{"compound": "Ru (0001), bare", "system": "(3-aminopropyl)triethoxysilane adsorbed, 1.01 nm² supercell", "method": "optB88-vdW//r²SCAN+rVV10", "remark": "not checked against measurements; crowded by its periodic images", "molecular adsorption energy (negative if bound) [eV]": -2.25}
{"compound": "a-SiO2 slab with 4.1 surface OH per nm²", "system": "N,N-dimethylaniline adsorbed, 1.45 nm² supercell", "method": "rev-vdW-DF2//r²SCAN+rVV10", "remark": "not checked against measurements; one patch of a glass that a learned potential made; the slab has a lower form", "molecular adsorption energy (negative if bound) [eV]": -1.02}
{"compound": "a-HfO2 slab with 6.7 surface OH per nm²", "system": "tetrakis(ethylmethylamido)hafnium adsorbed on a full inhibitor layer of acetic acid (bound by AcOH + OH* → C2H3O2* + H2O; 6.7 per nm²), less one molecule per cell,, 1.19 nm² supercell", "method": "optB88-vdW//r²SCAN+rVV10", "remark": "not checked against measurements; crowded by its periodic images; one patch of a glass that a learned potential made", "molecular adsorption energy (negative if bound) [eV]": -1.15}
{"compound": "amorphous Si3N4 film surface with NH2 and NH site densities of 4.3 and 4.3 nm⁻², respectively", "system": "MoCl5 adsorbed on a full inhibitor layer of benzotriazole (bound by benzotriazole + NH2* → C6H4N3* + NH3; 3.4 per nm²), 1.16 nm² supercell", "method": "r²SCAN+rVV10", "remark": "not checked against measurements; one patch of a glass that a learned potential made; the slab has a lower form", "molecular adsorption energy (negative if bound) [eV]": -0.72}
{"compound": "Cu (111), bare", "system": "tetrakis(tert-butoxo)hafnium adsorbed on a full inhibitor layer of butanethiol (bound by BuSH → C4H9S* + ½ H2; 6.1 per nm²), 1.48 nm² supercell", "method": "r²SCAN+rVV10", "remark": "not checked against measurements", "molecular adsorption energy (negative if bound) [eV]": -0.57}
{"compound": "a-Al2O3 slab with 7.2 surface OH per nm²", "system": "trimethylgallium adsorbed on a full inhibitor layer of (dimethylamino)trimethylsilane (bound by SiMe3(NMe2) + H* → SiC3H9* + C2H7N; 2.7 per nm²), 1.11 nm² supercell", "method": "ωB97M-V//r²SCAN+rVV10", "remark": "not checked against measurements; one patch of a glass that a learned potential made; the slab has a lower form", "molecular adsorption energy (negative if bound) [eV]": -0.64}
{"compound": "W (110), bare", "system": "tris(dimethylamino)silane adsorbed, 1.13 nm² supercell", "method": "r²SCAN+rVV10", "molecular adsorption energy (negative if bound) [eV]": -2.29}
{"compound": "TiN(111) fully covered by F atoms sitting where the next N layer would be", "system": "bis(cyclopentadienyl)ruthenium adsorbed, 0.93 nm² supercell", "method": "rev-vdW-DF2//r²SCAN+rVV10", "remark": "not checked against measurements", "molecular adsorption energy (negative if bound) [eV]": -0.39}